DFT results

LAK on r2SCAN geometries gives an O atom (neighbours Ga at 1.84 Å (which has 4 O), Zn at 2.03 Å (4 O), Ga at 2.11 Å (6 O), Zn at 2.26 Å (5 O); 2.31 Å from the defect) at interstitial H (charge 0; as H on metal; nearest metals Zn at 1.8 Å, Ga at 2.5 Å, Ga at 2.6 Å, Ga at 2.8 Å and Zn at 2.9 Å) in amorphous InGaZnO4 (remark: a learned potential made the glass; the structure isn't a minimum in HSE06; this form is never the stable one in HSE06) a spin-up minus spin-down s-electron count in the atomic PAW sphere of 0.005 electrons and a p component of the local spin magnetization in the PAW sphere of 0.123 electrons.